Calculated properties

Compound  Theory  Shortest Ta–N bond length between adsorbate and surface [Å]  Shortest adsorbate-surface Ta-Ta bond length [Å]  Shortest N–Ta bond length between adsorbate and surface [Å]  Longest intra-adsorbate Ta-N bond length [Å]  Longest intra-adsorbate C-N bond length [Å]
Ta(HN(CH3)2)(N(CH3)2)3N adsorbed on N-terminated ε-TaN(10-11)  rev-vdW-DF2  2.17  3.00  2.04  2.41  1.48